Calculated properties

crystal & space group & theory & G-modulus [GPa] & Young's modulus [GPa] & lab value \\
\hline
La$_{4}$GaTe$_{3}$ & P2/c & r2SCAN & 29 & 73 & - \\
magnesium aluminate spinel & Fd$\bar{3}$m & r2SCAN+rVV10 & 107 & 272 & shear modulus 109 GPa (spinel), Young's modulus 238 GPa (ceramic) \\
Fe3ZnC & R-3m & r2SCAN & 93 & 234 & - \\
Zr$_{3}$AlC & Cmcm & r2SCAN & 94 & 229 & - \\